Q: What does r2SCAN+rVV10 shifted to the HSE06 gap give for tetragonal Bi<sub>4</sub>Sr<sub>8</sub>H<sub>2</sub>O (space group I4/mmm, no. 139)?
A: The n<sub>∞</sub> is 2.87, the electronic part of the relative permittivity (ε<sub>el</sub>) is 8.23, the RI at 589 nm is 3.52, the birefringence in the long-wavelength limit is 0.058, the birefringence at 589 nm is 0.033 and the threshold energy for direct absorption of 1 per micrometer is 1.63 eV.

Q: What does r2SCAN shifted to the HSE06 gap give for Rb2CuRhCl6 (space group Fm-3m)?
A: The n<sub>∞</sub> is 2.43, the electronic part of the relative permittivity (ε<sub>el</sub>) is 5.91, the RI at 589 nm is 3.07, the threshold energy for direct absorption of 1 per micrometer is 2.34 eV, the calculated E<sub>onset</sub> − E<sub>g</sub> is 0.87 eV and the threshold energy for direct absorption of 10 per micrometer is 2.42 eV.

Task: estimate the r2SCAN+rVV10 shifted to the HSE06 gap result for BaSrS2 (space group P63/mmc).
Answer: n<sub>∞</sub> 2.11, electronic part of the relative permittivity (ε<sub>el</sub>) 4.44, RI at 589 nm 2.20, birefringence in the long-wavelength limit 0.038, birefringence at 589 nm 0.055 and constringence 17

Task: estimate the r2SCAN shifted to the HSE06 gap result for Na3ReO4(OH)2 (space group P21/m).
Answer: n<sub>∞</sub> 1.85, electronic part of the relative permittivity (ε<sub>el</sub>) 3.42, RI at 589 nm 1.91, birefringence in the long-wavelength limit 0.137, birefringence at 589 nm 0.151 and constringence 21

Task: estimate the r2SCAN+rVV10 shifted to the HSE06 gap result for orthorhombic MgCaNa<sub>2</sub>Sb<sub>2</sub> (space group Pmc2<sub>1</sub>, no. 26).
Answer: n<sub>∞</sub> 2.95, electronic part of the relative permittivity (ε<sub>el</sub>) 8.70, RI at 589 nm 3.66, birefringence in the long-wavelength limit 0.044, birefringence at 589 nm 0.146 and threshold energy for direct absorption of 1 per micrometer 1.78 eV

Q: What does r2SCAN+rVV10 shifted to the HSE06 gap give for rhombohedral YNa<sub>2</sub>KCl<sub>6</sub> (space group R3, no. 146)?
A: The n<sub>∞</sub> is 1.62, the electronic part of the relative permittivity (ε<sub>el</sub>) is 2.63, the RI at 589 nm is 1.64, the birefringence in the long-wavelength limit is 0.001, the birefringence at 589 nm is 0.001 and the constringence is 45.

Q: What does r2SCAN+U+rVV10 shifted to the HSE06 gap give for Al2TiCl8 (space group P21/c)?
A: The n<sub>∞</sub> is 1.70, the electronic part of the relative permittivity (ε<sub>el</sub>) is 2.91, the RI at 589 nm is 1.73, the birefringence in the long-wavelength limit is 0.034, the birefringence at 589 nm is 0.037 and the constringence is 43.

Q: What does r2SCAN+U shifted to the HSE06 gap give for monoclinic FeLiCs<sub>3</sub>O<sub>4</sub> (space group Cc, no. 9)?
A: The n<sub>∞</sub> is 1.86, the electronic part of the relative permittivity (ε<sub>el</sub>) is 3.46, the RI at 589 nm is 1.95, the birefringence in the long-wavelength limit is 0.107, the birefringence at 589 nm is 0.162 and the threshold energy for direct absorption of 1 per micrometer is 2.69 eV.

Q: What does r2SCAN+rVV10 shifted to the HSE06 gap give for tetragonal ZnTl<sub>2</sub>CsCl<sub>5</sub> (space group I4/mcm, no. 140)?
A: The n<sub>∞</sub> is 1.92, the electronic part of the relative permittivity (ε<sub>el</sub>) is 3.68, the RI at 589 nm is 1.97, the birefringence in the long-wavelength limit is 0.028, the birefringence at 589 nm is 0.034 and the constringence is 25.

Q: What does r2SCAN+rVV10 shifted to the HSE06 gap give for Cs₂TaBr₄F₂ (space group C2/m, monoclinic)?
A: The n<sub>∞</sub> is 1.75, the electronic part of the relative permittivity (ε<sub>el</sub>) is 3.06, the RI at 589 nm is 1.79, the birefringence in the long-wavelength limit is 0.117, the birefringence at 589 nm is 0.146 and the threshold energy for direct absorption of 1 per micrometer is 2.79 eV.

Q: What does r2SCAN shifted to the HSE06 gap give for monoclinic AcBeKF<sub>6</sub> (space group P2<sub>1</sub>/m, no. 11)?
A: The n<sub>∞</sub> is 1.45, the electronic part of the relative permittivity (ε<sub>el</sub>) is 2.11, the RI at 589 nm is 1.46, the birefringence in the long-wavelength limit is 0.010, the birefringence at 589 nm is 0.011 and the constringence is 110.

Q: What does r2SCAN+rVV10 shifted to the HSE06 gap give for monoclinic CuBi<sub>2</sub>Cs<sub>4</sub>Cl<sub>12</sub> (space group C2/m, no. 12)?
A: The n<sub>∞</sub> is 1.97, the electronic part of the relative permittivity (ε<sub>el</sub>) is 3.86, the RI at 589 nm is 2.27, the birefringence in the long-wavelength limit is 0.181, the birefringence at 589 nm is 1.006 and the threshold energy for direct absorption of 1 per micrometer is 1.96 eV.

Task: estimate the r2SCAN+U shifted to the HSE06 gap result for hexagonal MnCo<sub>3</sub>O<sub>8</sub> (space group P6<sub>3</sub>mc, no. 186).
Answer: n<sub>∞</sub> 2.88, electronic part of the relative permittivity (ε<sub>el</sub>) 8.28, RI at 589 nm 3.24, birefringence in the long-wavelength limit 0.146, birefringence at 589 nm 0.184 and threshold energy for direct absorption of 1 per micrometer 2.51 eV

Task: estimate the r2SCAN shifted to the HSE06 gap result for La6Ga11NbO28 (space group C2).
Answer: n<sub>∞</sub> 1.92, electronic part of the relative permittivity (ε<sub>el</sub>) 3.68, RI at 589 nm 1.95, birefringence in the long-wavelength limit 0.027, birefringence at 589 nm 0.029 and constringence 40

Task: estimate the r2SCAN+U+rVV10 shifted to the HSE06 gap result for rhombohedral ordered Rb<sub>0.5</sub>K<sub>0.5</sub>VBr<sub>4</sub> (space group R-3, no. 148).
Answer: n<sub>∞</sub> 1.78, electronic part of the relative permittivity (ε<sub>el</sub>) 3.17, RI at 589 nm 1.84, birefringence in the long-wavelength limit 0.002, birefringence at 589 nm 0.003 and constringence 17

Task: estimate the r2SCAN+rVV10 shifted to the HSE06 gap result for C₁₀H₁₂AgN₇O₃ (space group P1̄, No. 2).
Answer: n<sub>∞</sub> 1.76, electronic part of the relative permittivity (ε<sub>el</sub>) 3.11, RI at 589 nm 1.80, birefringence in the long-wavelength limit 0.133, birefringence at 589 nm 0.144 and constringence 25

Q: What does r2SCAN shifted to the HSE06 gap give for monoclinic N<sub>3</sub>H<sub>12</sub>Ga<sub>2</sub>P<sub>3</sub>O<sub>12</sub> (space group C2/c, no. 15)?
A: The n<sub>∞</sub> is 1.59, the electronic part of the relative permittivity (ε<sub>el</sub>) is 2.53, the RI at 589 nm is 1.60, the birefringence in the long-wavelength limit is 0.019, the birefringence at 589 nm is 0.020 and the constringence is 76.

Task: estimate the r2SCAN shifted to the HSE06 gap+SOC result for monoclinic Al<sub>2</sub>PbGeO<sub>6</sub> (space group C2/c, no. 15).
Answer: n<sub>∞</sub> 1.83, electronic part of the relative permittivity (ε<sub>el</sub>) 3.35, RI at 589 nm 1.87, birefringence in the long-wavelength limit 0.074, birefringence at 589 nm 0.079 and constringence 29

Q: What does r2SCAN+U shifted to the HSE06 gap give for Ni3OF5 (space group Pmn21)?
A: The n<sub>∞</sub> is 1.69, the electronic part of the relative permittivity (ε<sub>el</sub>) is 2.84, the RI at 589 nm is 1.74, the birefringence in the long-wavelength limit is 0.054, the birefringence at 589 nm is 0.065 and the constringence is 13.

Task: estimate the r2SCAN+rVV10 shifted to the HSE06 gap result for C13H13FO4S (space group P-1).
Answer: n<sub>∞</sub> 1.71, electronic part of the relative permittivity (ε<sub>el</sub>) 2.93, RI at 589 nm 1.75, birefringence in the long-wavelength limit 0.251, birefringence at 589 nm 0.289 and constringence 26

Q: What does r2SCAN shifted to the HSE06 gap give for monoclinic NpZnSr<sub>2</sub>O<sub>6</sub> (space group C2/m, no. 12)?
A: The n<sub>∞</sub> is 2.08, the electronic part of the relative permittivity (ε<sub>el</sub>) is 4.31, the RI at 589 nm is 2.13, the birefringence in the long-wavelength limit is 0.027, the birefringence at 589 nm is 0.029 and the constringence is 25.

Task: estimate the r2SCAN shifted to the HSE06 gap result for monoclinic CuYSe<sub>2</sub> (space group P2/m, no. 10).
Answer: n<sub>∞</sub> 2.82, electronic part of the relative permittivity (ε<sub>el</sub>) 7.93, RI at 589 nm 3.33, birefringence in the long-wavelength limit 0.061, birefringence at 589 nm 0.265 and threshold energy for direct absorption of 1 per micrometer 2.02 eV

Q: What does r2SCAN shifted to the HSE06 gap give for Hf2TiPt4Sb4 (space group I-42m)?
A: The n<sub>∞</sub> is 3.91, the electronic part of the relative permittivity (ε<sub>el</sub>) is 15.3, the RI at 589 nm is 5.69, the birefringence in the long-wavelength limit is 0.088, the birefringence at 589 nm is 0.797 and the threshold energy for direct absorption of 1 per micrometer is 1.81 eV.

Task: estimate the r2SCAN shifted to the HSE06 gap result for rhombohedral SnCr<sub>3</sub>Na<sub>3</sub>Se<sub>8</sub> (space group R-3m, no. 166).
Answer: n<sub>∞</sub> 2.86, electronic part of the relative permittivity (ε<sub>el</sub>) 8.17, RI at 589 nm 3.42, birefringence in the long-wavelength limit 0.432, birefringence at 589 nm 0.534 and threshold energy for direct absorption of 1 per micrometer 0.85 eV

Q: What does r2SCAN shifted to the HSE06 gap give for melilite-type ZnCa<sub>2</sub>Ge<sub>2</sub>O<sub>7</sub>?
A: The n<sub>∞</sub> is 1.74, the electronic part of the relative permittivity (ε<sub>el</sub>) is 3.01, the RI at 589 nm is 1.76, the birefringence in the long-wavelength limit is 0.050, the birefringence at 589 nm is 0.052 and the constringence is 46.

Q: What does r2SCAN+rVV10 shifted to the HSE06 gap give for monoclinic In<sub>3</sub>BiSe<sub>6</sub> (space group P2<sub>1</sub>/m, no. 11)?
A: The n<sub>∞</sub> is 3.22, the electronic part of the relative permittivity (ε<sub>el</sub>) is 10.4, the RI at 589 nm is 4.07, the birefringence in the long-wavelength limit is 0.177, the birefringence at 589 nm is 0.239 and the threshold energy for direct absorption of 1 per micrometer is 1.95 eV.

Task: estimate the r2SCAN+U shifted to the HSE06 gap result for monoclinic UScCa<sub>2</sub>O<sub>6</sub> (space group P2<sub>1</sub>/c, no. 14).
Answer: n<sub>∞</sub> 1.99, electronic part of the relative permittivity (ε<sub>el</sub>) 3.95, RI at 589 nm 2.03, birefringence in the long-wavelength limit 0.019, birefringence at 589 nm 0.020 and constringence 37

Q: What does r2SCAN+rVV10 shifted to the HSE06 gap give for kalicinite (potassium hydrogen carbonate)?
A: The n<sub>∞</sub> is 1.52, the electronic part of the relative permittivity (ε<sub>el</sub>) is 2.32, the RI at 589 nm is 1.53, the birefringence in the long-wavelength limit is 0.206, the birefringence at 589 nm is 0.214 and the constringence is 75.
Experiment gives it a refractive index of 1.482 (monoclinic, at 589 nm).

Task: estimate the r2SCAN+rVV10 shifted to the HSE06 gap result for KOsCl2F6 (space group Pmmn).
Answer: n<sub>∞</sub> 1.51, electronic part of the relative permittivity (ε<sub>el</sub>) 2.29, RI at 589 nm 1.53, birefringence in the long-wavelength limit 0.104, birefringence at 589 nm 0.109 and constringence 42

Task: estimate the r2SCAN+U shifted to the HSE06 gap result for triclinic WU<sub>3</sub>K<sub>2</sub>O<sub>12</sub> (space group P-1, no. 2).
Answer: n<sub>∞</sub> 1.94, electronic part of the relative permittivity (ε<sub>el</sub>) 3.78, RI at 589 nm 2.00, birefringence in the long-wavelength limit 0.025, birefringence at 589 nm 0.021 and constringence 21

Q: What does r2SCAN+rVV10 shifted to the HSE06 gap give for monoclinic Ag<sub>2</sub>CeCaCl<sub>8</sub> (space group P2/m, no. 10)?
A: The n<sub>∞</sub> is 2.16, the electronic part of the relative permittivity (ε<sub>el</sub>) is 4.68, the RI at 589 nm is 2.78, the birefringence in the long-wavelength limit is 0.211, the birefringence at 589 nm is 1.038 and the threshold energy for direct absorption of 1 per micrometer is 1.34 eV.

Task: estimate the r2SCAN+U shifted to the HSE06 gap result for rhombohedral CaNi<sub>2</sub>As<sub>2</sub>O<sub>8</sub> (space group R-3, no. 148).
Answer: n<sub>∞</sub> 1.87, electronic part of the relative permittivity (ε<sub>el</sub>) 3.51, RI at 589 nm 1.90, birefringence in the long-wavelength limit 0.012, birefringence at 589 nm 0.014 and constringence 40